r2SCAN-D4//ωB97X-D3(BJ) gives gaseous VCl3(NiPr2)⁻ (triplet, anion of: trichloro(diisopropylamido)vanadium) (remark: the singlet is spin-contaminated, so the true gap is probably about twice this) a singlet–triplet splitting ΔEST (singlet minus triplet, no ZPE) of 0.60 eV.